In6PAs4Sb (Pmm2)
functional: PET-OMAD-S (machine-learned potential)
bulk modulus B: 53 GPa

HfZrN (Pmn21)
functional: DFT (PBEsol)
bulk modulus B: 192 GPa